Simulation summary

According to r2SCAN meta-GGA, the MoBi14O24 (112) surface [P1] has a surface energy per unit area of 0.25 J m⁻².
According to r2SCAN meta-GGA, the (411) surface of Cu8As [I4/mmm] has a surface energy per unit area of 1.34 J m⁻².
According to r2SCAN+rVV10, the ordered SiSe0.25S0.75 (1-12) surface [P-1] (remark: perhaps lowered by a distortion) has a surface energy per unit area of 0.19 J m⁻².
According to r2SCAN meta-GGA, the Sn2AlNb5 (111) surface [I4/mcm] has a surface energy per unit area of 2.04 J m⁻².
According to r2SCAN+U+rVV10, the MnZnCl4 (0001) surface [R-3m] has a surface energy per unit area of 0.11 J m⁻².
At the r2SCAN meta-GGA level, the Sn6PdBa2 (11-20) surface [P-3m1] shows a surface energy per unit area of 0.44 J m⁻².
According to r2SCAN meta-GGA, the AgMgY (11-21) surface [P-62m] has a surface energy per unit area of 1.03 J m⁻².
According to r2SCAN+rVV10, the hexagonal barium aluminum oxide (10-10) surface [P6_3] has a surface energy per unit area of 1.77 J m⁻².
According to r2SCAN meta-GGA, the Fe13Ge2 (40-1) surface [C2/m] has a surface energy per unit area of 2.22 J m⁻².
According to r2SCAN meta-GGA, the Al2Co3Si (10-10) surface [P-3m1] has a surface energy per unit area of 2.38 J m⁻².
According to r2SCAN meta-GGA, the (10-17) surface of SrTi(BO3)2 [R-3] has a surface energy per unit area of 0.81 J m⁻².
At the r2SCAN+rVV10 level, the Sn2InTe3 (10-12) surface [P-3m1] shows a surface energy per unit area of 0.36 J m⁻².
According to r2SCAN meta-GGA, the HgCu2SiTe3S (111) surface [Cm] has a surface energy per unit area of 0.33 J m⁻².
According to r2SCAN meta-GGA, the HgAg2SiSe3S (230) surface [Pmn2_1] has a surface energy per unit area of 0.23 J m⁻².
According to r2SCAN meta-GGA, the (10-1) surface of Zn2Sn2AsP3 [C2] has a surface energy per unit area of 0.87 J m⁻².
At the r2SCAN meta-GGA level, the TaBr4Cl (100) surface [P-1] shows a surface energy per unit area of 0.03 J m⁻².
At the r2SCAN+rVV10 level, the WYN2 (012) surface [Pnma] shows a surface energy per unit area of 2.12 J m⁻².
According to r2SCAN meta-GGA, the (131) surface of MnCoB3 [Cmcm] has a surface energy per unit area of 1.91 J m⁻².
According to r2SCAN+rVV10, the (114) surface of MgNiIn4 [I4/mcm] (no spin) has a surface energy per unit area of 0.82 J m⁻².
At the r2SCAN meta-GGA level, the (21-31) surface of La3MnFeS7 [P63] (remark: may be polar) shows a surface energy per unit area of 0.74 J m⁻².
According to r2SCAN meta-GGA, the In7Cu10 (20-1) surface [C2/m] has a surface energy per unit area of 1.13 J m⁻².
According to r2SCAN meta-GGA, the Ni5Fe7 (113) surface [P4/mmm] has a surface energy per unit area of 2.33 J m⁻².
According to r2SCAN meta-GGA, the (131) surface of Sc3CO2 [C2/c] has a surface energy per unit area of 1.34 J m⁻².
At the r2SCAN meta-GGA level, the Ag5Mg2Li5 (010) surface [C2/m] shows a surface energy per unit area of 0.79 J m⁻².
According to r2SCAN meta-GGA, the (110) surface of NiIrSi [F-43m] (no spin) has a surface energy per unit area of 2.24 J m⁻².
According to r2SCAN meta-GGA, the AlIn2Sb3 (112) surface [I-4m2] has a surface energy per unit area of 0.62 J m⁻².
At the r2SCAN+rVV10 level, the Rb2Te2 (10-12) surface [P-62m] shows a surface energy per unit area of 0.31 J m⁻².
According to r2SCAN meta-GGA, the (10-11) surface of YAB (yttrium aluminium borate) [R32] has a surface energy per unit area of 1.03 J m⁻².
At the r2SCAN meta-GGA level, the Ru4Ti3Si (10-11) surface [R-3m] shows a surface energy per unit area of 3.01 J m⁻².
At the r2SCAN+rVV10 level, the As2SeS2 (10-17) surface [R-3m] (remark: perhaps lowered by a distortion) shows a surface energy per unit area of 0.20 J m⁻².
At the r2SCAN meta-GGA level, the (131) surface of Sr2Zn3O5 [Amm2] (remark: may be polar) shows a surface energy per unit area of 0.82 J m⁻².
According to r2SCAN+rVV10, the (001) surface of FeAsS [P21/c] (no spin) has a surface energy per unit area of 1.48 J m⁻².